- NiCp2 adsorbed on bare Mo(110), adsorbed as the whole molecule, 0.89 per square nanometre: rev-vdW-DF2 (remark: partly dissociated, with a bond stretched by over 18%; at best metastable, as a reacted form is lower in r2SCAN+rVV10) closest bonding distance of adsorbate Ni to surface Mo 2.45 Å